According to DFT-r2SCAN, trigonal TiNbAlC (P-3m1, trigonal) (-1.5% uniaxial strain along [0001]) has a DOS within ~0.4 eV of EF of 0.340 states/eV per atom, a ΔE vs. the undeformed cell of 2.645 meV per atom and a longitudinal stress in uniaxial tension (+) or compression (−) of -3.885 GPa. According to DFT-r2SCAN, NbFe (Cmmm) (remark: not the ground state) has a total magnetic moment per atom of 0.93 Bohr magnetons per atom. According to DFT-PBEsol, trigonal RhCu (P3m1, trigonal) has a mean atomic volume of 12.7 Å³/atom. At the DFT-PBE level, tetragonal Fe2PtPd (P4/mmm, tetragonal) shows a DOS within ~0.2 eV of EF of 0.603 states/eV per atom, a mean magnitude of the group velocity on the Fermi surface of 4.325 10⁵ m/s, a spin polarization ratio near the Fermi energy of -48.83 % and a maximum atom-resolved spin moment of 2.903 Bohr magnetons. According to DFT (LDA), cubic Ni3RhAl4 (Im-3m, cubic) has a computed E_gap of 0.00 eV. At the DFT-r2SCAN level, orthorhombic Si2NbTa2C5 (Imm2, orthorhombic) shows a DOS within ~0.2 eV of EF of 0.189 states/eV per atom. According to DFT-PBE, trigonal ordered ZnS0.5Se0.5 (P3m1, trigonal) has a mean atomic volume of 21.9 Å³/atom. According to SevenNet-l3i5 (machine-learned potential), monoclinic ordered Hf0.25Zr0.75O2 (C2/m, monoclinic) has a lowest zone-center optical phonon frequency (negative if imaginary) of 93.12 1/cm. At the DFT-PBEsol level, trigonal Ga2AlPAs2 (P3m1, trigonal) (-1.5% biaxial strain in the (11-20) plane) shows a mean atomic volume of 21.4 Å³/atom. According to rev-vdW-DF2, Nb4S3Te5 (Pm) has a mean atomic volume of 24.4 Å³/atom. At the revPBE level, hexagonal ZrSiC2 (P6_3mc, hexagonal) shows a directionally averaged hole effective mass (harmonic mean) of 0.674 m₀. At the PET-OMAD-S (machine-learned potential) level, hexagonal Re3As2S3 (P-62m, hexagonal) (remark: without LO-TO splitting) shows a maximum zone-center phonon frequency (no LO-TO splitting) of 390 1/cm. At the DFT-r2SCAN level, rhombohedral Co3NiSi4 (R3, rhombohedral) (at 1.5 GPa) shows a DOS within ~0.2 eV of EF of 0.373 states/eV per atom. According to rSCAN, rhombohedral CdZn2In2O6 (R3m, rhombohedral) has a directionally averaged hole effective mass (harmonic mean) of 1.254 m₀. According to GFN1-xTB (tight binding), orthorhombic WTi2VS8 (Cmm2, orthorhombic) (+1.2% biaxial strain in the (001) plane) (remark: doubtful: it relaxed to a cell whose proportions differ from the given one's by over 8%) has a computed E_gap of 0.00 eV. According to DFT (LDA), orthorhombic Co3Cu2 (Immm, orthorhombic) has a mean atomic volume of 10.4 Å³/atom. At the DFT-PBEsol level, orthorhombic ordered Ta0.5Nb0.5P (Pmm2, orthorhombic) shows a mean atomic volume of 15.6 Å³/atom. According to HSE03, tetragonal bismuth oxybromide (+1.5% uniaxial strain along [100], other dimensions held) has a computed smallest direct gap of 2.982 eV. Experimentally, unstrained BiOBr (P4/nmm) has a smallest direct gap of 3.0 eV (293 K, optical absorption). According to DFT-PBE, AuAg2Sn (P3m1) has a heat of formation of 0.06 eV atom⁻¹. At the HSE06@PBE level, ZnSiS3 (R3c) (-1% uniaxial strain along [0001]) shows a computed E_gap of 1.23 eV. At the PW91 level, orthorhombic AgBiPCl (Pmn2_1, orthorhombic) shows a θD from elastic constants of 172.0 K. At the DFT-PBE level, HfSnSi2O8 (P2) shows a heat of formation of -2.45 eV atom⁻¹. At the DFT-PBEsol level, trigonal ordered Sn0.25Si0.75 (P3m1, trigonal) (at 1 GPa) shows a lowest zone-center optical phonon frequency (negative if imaginary) of 60.83 1/cm. At the LAK level, orthorhombic Fe2PtNi (Pmmm, orthorhombic) (+1.6% biaxial strain in the (010) plane, other dimensions held) shows a DOS within ~0.2 eV of EF of 0.585 states/eV per atom, a mean magnitude of the group velocity on the Fermi surface of 4.579 10⁵ m/s, a spin polarization ratio near the Fermi energy of -59.81 % and a maximum atom-resolved spin moment of 3.164 Bohr magnetons. At the MACE-MPA-0 (machine-learned potential) level, hexagonal Na2LiSbO4 (P-6m2, hexagonal) (+1% biaxial strain in the (0001) plane) (remark: without LO-TO splitting) shows a maximum zone-center phonon frequency (no LO-TO splitting) of 782 1/cm. According to PBEsol+U, rhombohedral manganese sulfide (R-3m, rhombohedral) has a total magnetic moment per atom of 0.00 Bohr magnetons per atom. At the TPSS level, monoclinic HfZr2WC4 (Cm, monoclinic) (remark: doubtful: it includes the strain energy of another functional's geometry) shows a heat of formation of -0.80 eV atom⁻¹. At the PBE+D3(BJ) level, hexagonal MoReS2Se2 (P-6m2, hexagonal) (+0.5% uniaxial strain along [1-100]) shows an average lateral strain of -0.113 %. According to DFT-PBEsol, orthorhombic Mg10ZnAs (Amm2, orthorhombic) has a mean atomic volume of 20.9 Å³/atom. According to DFT-PBE, hexagonal Cs3NbAl2C3 (P-62m, hexagonal) (+6.75% shear strain between [1-100] and [11-20]) has a mean nearest-neighbor separation of 2.503 angstrom, a smallest first-neighbour distance of carbon of 2.013 angstrom and a maximum first-shell C–neighbour separation r_max of 2.134 angstrom. At the rev-vdW-DF2 level, trigonal WMoSTe3 (P3m1, trigonal) shows a computed E_gap of 0.44 eV. At the DFT-PBEsol level, Mg2STe (P3m1) shows a mean atomic volume of 27.5 Å³/atom.